Calculated properties

When Nb migration by the interstitial mechanism in TiSi2 (Fddd) (axes a < b < c) is calculated with optB86b-vdW on r2SCAN geometries (remark: not checked against measurements; a lower, disordered structure isn't counted), the diffusion barrier along [101] is 1.53 eV, the migration barrier in all three dimensions is 1.63 eV, the transition-state solution energy of Nb, highest saddle, vs. elemental bulk Nb is 4.13 eV, the ΔE (true interstitial − most stable form, on a host atom's site) is 0.29 eV and the activation energy for migration as a true interstitial, with no stop on a host atom's site is 1.33 eV.